Calculated properties

## orthorhombic TiLaSi2 in Pmc2_1, no. 26
PET-MAD-S 1.6 (machine-learned potential) results
arithmetic mean of the Voigt and Reuss shear moduli: 40.28 GPa
Young's modulus E in the Hill approximation: 102.6 GPa

## Ti3AlCrN5 in Cm
PET-OMat-S (machine-learned potential) results
arithmetic mean of the Voigt and Reuss shear moduli: 148.1 GPa
Young's modulus E in the Hill approximation: 369.0 GPa
highest Γ-point phonon frequency of the simulation cell: 662.5 1/cm
mixing enthalpy with respect to C2/m Ti3Cr2N5 and C2/m Ti3Al2N5: -17.55 meV/atom
Poisson's ratio (Voigt–Reuss–Hill average): 0.246
polycrystalline longitudinal sound velocity: 9.108 km s⁻¹

## ilmenite-type lithium metatantalate
PBE results
arithmetic mean of the Voigt and Reuss shear moduli: 31.24 GPa
Young's modulus E in the Hill approximation: 83.41 GPa
C11: 219.5 GPa
C12: 106.9 GPa
C13: 16.41 GPa
C33: 115.7 GPa
expt.: LiTaO3 (R3c): Young's modulus 200 GPa (approximate value); LiTaO3 (trigonal, R3c): shear modulus 92.02 GPa (298 K, Hill average of measured adiabatic single-crystal elastic constants)

## orthorhombic ZnMg3KAsO3 in Amm2, no. 38
SevenNet-0 (machine-learned potential) results
arithmetic mean of the Voigt and Reuss shear moduli: 21.51 GPa
Young's modulus E in the Hill approximation: 56.78 GPa
highest Γ-point phonon frequency of the simulation cell: 582.4 1/cm

## monoclinic Mo8VTaGe3Si3 in C2, no. 5
PET-OMat-S (machine-learned potential) results
arithmetic mean of the Voigt and Reuss shear moduli: 109.2 GPa
Young's modulus E in the Hill approximation: 280.3 GPa
highest Γ-point phonon frequency of the simulation cell: 412.7 1/cm
mixing enthalpy with respect to C2 V2Mo8Ge3Si3 and C2 Ta2Mo8Ge3Si3: -2.352 meV/atom
Poisson's ratio (Voigt–Reuss–Hill average): 0.283
polycrystalline longitudinal sound velocity: 6.291 km s⁻¹

## tetragonal InSc2N3 in I4/mmm, no. 139
MACE-MPA-0 (machine-learned potential) results
arithmetic mean of the Voigt and Reuss shear moduli: 120.9 GPa
Young's modulus E in the Hill approximation: 295.1 GPa
C11: 358.1 GPa
C12: 62.33 GPa
C13: 108.4 GPa
C33: 309.2 GPa

## Ga4AlIn3Sb8 in R3m
SevenNet-l3i5 (machine-learned potential) results
arithmetic mean of the Voigt and Reuss shear moduli: 15.44 GPa
Young's modulus E in the Hill approximation: 40.06 GPa
C11: 56.27 GPa
C12: 23.16 GPa
C13: 20.14 GPa
C33: 56.88 GPa

## In2Ga2PSb3 in R3m
SevenNet-l3i5 (machine-learned potential) results
arithmetic mean of the Voigt and Reuss shear moduli: 15.63 GPa
Young's modulus E in the Hill approximation: 41.04 GPa
C11: 56.40 GPa
C12: 26.80 GPa
C13: 24.26 GPa
C33: 66.35 GPa

## hexagonal tungstia in P6/mmm, no. 191
r2SCAN results
arithmetic mean of the Voigt and Reuss shear moduli: 122.9 GPa
Young's modulus E in the Hill approximation: 304.5 GPa
C11: 406.3 GPa
C12: 96.28 GPa
C13: 35.66 GPa
C33: 613.7 GPa

## trigonal AuLi2Mg3 in P-3m1, no. 164
MACE-MPA-0 (machine-learned potential) results
arithmetic mean of the Voigt and Reuss shear moduli: 24.71 GPa
Young's modulus E in the Hill approximation: 61.91 GPa
highest Γ-point phonon frequency of the simulation cell: 350.7 1/cm
mixing enthalpy with respect to Pm-3m MgAu and Pm-3m MgLi: -77.01 meV/atom
Poisson's ratio (Voigt–Reuss–Hill average): 0.253
polycrystalline longitudinal sound velocity: 4.158 km s⁻¹

## Al4Co3Ru in Im-3m
PET-MAD-S 1.6 (machine-learned potential) results
arithmetic mean of the Voigt and Reuss shear moduli: 140.5 GPa
Young's modulus E in the Hill approximation: 337.9 GPa
mixing enthalpy with respect to Pm-3m AlRu and Pm-3m AlCo: -22.2 meV/atom
Poisson's ratio (Voigt–Reuss–Hill average): 0.202
polycrystalline longitudinal sound velocity: 7.472 km s⁻¹
transverse sound velocity v_t of the polycrystalline aggregate: 4.566 km s⁻¹

## B2 ScCu in Pm-3m
PET-MAD-S 1.6 (machine-learned potential) results
arithmetic mean of the Voigt and Reuss shear moduli: 40.58 GPa
Young's modulus E in the Hill approximation: 104.6 GPa
C11: 132.2 GPa
C12: 57.89 GPa
C44: 43.03 GPa